Computed values

Within DD-PBE0 on HSE06 geometries, Ag on Zn's site next to Mg on Zn's site in wurtzite ZnO (space group P63mc) (charge +1, spin 1, about C1 symmetry, nucleus: Ag with 4 O at 2.08 to 2.13 Å, part of the defect and with the most spin) (remark: transition-metal guests' couplings missed their lab check; the orbital term is left out, and may be large) is found to have a ¹⁰⁷Ag dipolar hyperfine coupling T (A∥ = a_iso + 2T) of -4.33 MHz.

Within DD-PBE0 on HSE06 geometries, Ag on Ge's site in rutile GeO2 (space group P42/mnm) (charge 0, spin 1/2, about D2h symmetry, nucleus: Ag with 6 O at 1.96 to 2.05 Å, part of the defect and with the most spin) (remark: transition-metal guests' couplings missed their lab check; the orbital term is left out, and may be large) is found to have a ¹⁰⁷Ag dipolar hyperfine coupling T (A∥ = a_iso + 2T) of -29.4 MHz.